Crystal; System; Theory; Remark; Stable charge with the Fermi level at the VBM of 4H-SiC [e]; Stable charge with the Fermi level at the CBM of 4H-SiC [e]
V on Si's site with added H near the interface of nitrided SiO2 on the polar faces of 4H-SiC; 3.1 Å into 4H-SiC from interface 1, Si face (0001) of 4H-SiC against nitrided SiO2; HISS; "one site in one model; shallow levels aren't counted"; 2; -2